First-principles data

With mBJ, we obtain for Al4PAs3 (Amm2) (+0.75% biaxial strain in the (001) plane) a calculated band gap of 2.08 eV. Calculations on Mn2HgO4 (C2/c) with WC yield a net magnetic moment of 0.00 μB/atom. With r2SCAN meta-GGA, we obtain for TlLi2Se2 (I4/mmm) a density of 5.646 g/cm³, a mean distance to the nearest neighbour of 2.752 Å, a lattice constant a of 4.424 Å, a lattice constant c of 11.31 Å and a mean distance from the Li site to its 8 nearest neighbours of 2.849 Å. With SevenNet-l3i5 (machine-learned potential), we obtain for TaSn4Ge3 (P3m1) a lowest optical phonon at the zone centre (negative if imaginary) of 10.42 cm⁻¹. With r2SCAN meta-GGA, we obtain for MoNbSe2Te2 (P3m1) a calculated band gap of 0.00 eV. Calculations on Ba3Sn2 (P43212) (-0.5% uniaxial strain along [001]) with r2SCAN meta-GGA yield a lattice constant a of 6.676 Å, a lattice constant c of 17.97 Å, a density of 5.387 g/cm³, a mean distance to the nearest neighbour of 3.336 Å, a shortest distance from Sn to its first shell of neighbours of 2.973 Å and a longest distance from Sn to its first shell of neighbours of 2.973 Å. Calculations on PtCrO2 (C2/m) (-1% biaxial strain in the (010) plane) with GGA-PBEsol yield a volume of 10.6 Å³/atom. Calculations on Sc2Ge2Te5 (P-3m1) (-1.6% biaxial strain in the (0001) plane) with rev-vdW-DF2 yield a lattice constant a of 4.102 Å, a lattice constant c of 17.25 Å, a density of 5.766 g/cm³, a mean distance to the nearest neighbour of 2.901 Å, a shortest distance from Sc to its first shell of neighbours of 2.831 Å and a longest distance from Sc to its first shell of neighbours of 3.048 Å. With RPBE, we obtain for Cd4SSe3 (Cm) a hole mass (harmonic mean over directions) of 0.255 m_e. With HSE06 hybrid DFT, we obtain for CdSnO2 (Pm) a calculated band gap of 1.12 eV. With GGA-PBE, we obtain for NaLiH2 (P4/mmm) a volume of 11.5 Å³/atom. With PET-OMAD-S (machine-learned potential), we obtain for Mg4GaSb (R-3m) a formation energy of -0.24 eV/atom.